Computed values

## reaction Hf(NH3)CpCl2* → HfCpCl2* + NH3* on Hf/N-terminated HfN(100)
rev-vdW-DF2 results
breaking Hf-N bond distance at the TS: 2.52 Å
absolute value of the transition-state imaginary frequency, frozen slab: 41 cm-1
net adsorbate charge at the transition state from Bader analysis: -0.49 e
zero-point vibrational energy correction to the forward reaction barrier: -0.03 eV